* ZrVSi4 (F222): PET-OMat-S (machine-learned potential) average volume per atom 14.8 Å3/atom
* CaCO3 (Pnma), +0.8% biaxial strain in the (001) plane: PBEsol E(ε) − E(0) 0.380 meV/atom, average in-plane normal stress (+ tensile, − compressive) 0.672 GPa
* Be5CdSe6 (P3m1): WC electron band mass 0.33 mₑ
* Pb2BeS2Se (P3m1): HSE06@PBE computed energy gap 1.20 eV
* CdO, sheet: HSE06 E_vac − E_VBM 4.94 eV
* AgPd (P-6m2), in the AuAg lattice: PBEsol density of states at the Fermi level 0.518 states/eV per atom, ⟨v_F⟩ 6.136 10⁵ m/s
* MgGaScO4 (R3m), (10-10) plane strained biaxially by +1.5%: PBE electron band mass 0.40 mₑ
* PdCo5 (P-3m1), uniaxial [1-100] strain of -0.8%: PBEsol mean transverse normal strain 0.241 %
* Ga3P2As (I-4m2): PBEsol computed energy gap 1.27 eV
* SnSi3C2Ge2 (Pmm2), +1.5% uniaxial strain along [010]: TPSS computed energy gap 0.00 eV
* FeCo (Cmmm), uniaxial [001] strain of +2.25%: rSCAN density of states within about 0.2 eV of the Fermi energy 0.513 states/eV per atom, ⟨v_F⟩ 5.528 10⁵ m/s, spin polarisation of the electronic states near the Fermi level -48.80 %, largest local magnetic moment (spin contribution) 2.783 μ_B; vs observed: unstrained FeCo (ordered CsCl type, Pm-3m): ordered moment = 3.05 μB (for Fe, approximate)
* Mg2SeTe (R3m): rev-vdW-DF2 electron band mass 0.19 mₑ
* Sc2Pd3Al3 (P-4m2): r2SCAN density of states within about 0.2 eV of the Fermi energy 0.684 states/eV per atom
* Au2ClBr (Amm2): PBE (remark: doubtful: it relaxed to a cell whose proportions differ from the given one's by over 8%) average volume per atom 23.3 Å3/atom
* Eu2AgCuSb2 (P-6m2): PBEsol average volume per atom 24.2 Å3/atom
* Ga4PN2Sb (I-42m): PBE+D3(BJ) lowest optical phonon frequency at Γ (imaginary shown as negative) 96.50 cm-1
* In6P5As (C222), +3% biaxial strain in the (001) plane, other dimensions held: PBEsol E(ε) − E(0) 18.75 meV/atom, average in-plane normal stress (+ tensile, − compressive) 3.707 GPa
* Sn (tin) (I4/mmm): HSE06 computed energy gap 0.00 eV; vs observed: Sn (α (gray tin)): band gap = 0.0 eV
* Mn6In2CN (P4/mmm), -1.5% biaxial strain in the (001) plane: PBEsol total magnetic moment per atom 0.76 μB per atom
* Mg6CdSn (P4/mmm): SevenNet-0 (machine-learned potential) average volume per atom 22.5 Å3/atom
* ScLaSi2O7 (C2): MACE-MPA-0 (machine-learned potential) average volume per atom 13.1 Å3/atom
* Pd2PtFe9 (P4/mmm), (001) plane strained biaxially by +0.5%: PBEsol length of lattice vector a 3.703 Å, length of lattice vector c 10.96 Å, crystal density 10.07 g/cm³, ⟨d_NN⟩ 2.596 Å, min. Fe–1NN distance 2.593 Å, longest Fe bond length in the first coordination shell 2.618 Å
* WGe2 (tungsten digermanide) (I4/mmm), at 3 GPa: PW91 density of states within about 0.2 eV of the Fermi energy 0.294 states/eV per atom, ⟨v_F⟩ 4.573 10⁵ m/s
* NbMo3S8 (Imm2), +0.5% biaxial strain in the (001) plane: PBE+D3(BJ) (remark: doubtful) density of states within about 0.4 eV of the Fermi energy 0.241 states/eV per atom